When orthorhombic PtCu$_{3}$Al$_{8}$ (space group C222) is calculated with rSCAN (remark: doubtful: it includes the strain energy of another functional's geometry), the formation enthalpy is -0.30 eV/atom. We ran LDA on t-ZrO$_{2}$ and found that its calculated electronic band gap is 3.97 eV. As measured, it has a band gap of 5.8 eV (tetragonal). We ran LDA on trigonal Sn$_{3}$Si (space group P3m1) ([0001] axis strained uniaxially by -0.75%) and found that its DOS within ~0.2 eV of E$_{F}$ is 0.101 states/eV per atom. When Zn2TeS (space group P4/mmm) is calculated with LDA, the lowest optical phonon frequency at Γ (imaginary shown as negative) is -118.8 cm^-1. When monoclinic Zn$_{2}$SO$_{4}$ (space group P2/c) ((001) biaxial strain, ε = +1.5%) is calculated with PBE+D3(BJ), the mean atomic volume is 14.4 Å³ per atom. We ran r2SCAN on tetragonal Ta$_{2}$O$_{5}$ (space group I4/mmm) and found that its E − E(Cm) is 119.2 meV/atom. We ran MACE-MPA-0 (machine-learned potential) on monoclinic Ru$_{2}$GeSi (space group P2$_{1}$) ([010] axis strained uniaxially by +0.8%) and found that its E$_{strained}$ − E$_{unstrained}$ is 0.461 meV/atom and its uniaxial normal stress (compression negative) is 1.307 GPa. We ran r2SCAN on trigonal TaWMo$_{2}$N$_{4}$ (space group P3m1) (remark: doubtful: it includes the strain energy of another functional's geometry) and found that its formation enthalpy is -0.59 eV/atom.